Mg<sub>4</sub>RhPd (space group F-43m) | r2SCAN meta-GGA | bulk modulus B<sub>0</sub> 78 GPa
ordered PtSe<sub>0.25</sub>S<sub>0.75</sub> (space group P-4m2) | Meep, on r2SCAN with the gap of HSE06 | wire-grid PER at 193 nm 36.6 dB | 193 nm transmittance as a wire-grid polarizer 26 %
MgAl<sub>2</sub>SiP<sub>4</sub> (space group Pmc2<sub>1</sub>) | r2SCAN+rVV10 | bulk modulus B<sub>0</sub> 86 GPa
ZnSi<sub>2</sub>CN<sub>2</sub> (space group I-4m2) | DD-r2SCANH with spin-orbit coupling | E<sub>g</sub>^dir − E<sub>g</sub> (DD-r2SCANH) 0.11 eV